Calculated properties

BiGa7P8Se32 (space group I222) by optB86b-vdW → net spin moment 0.00 μ_B/atom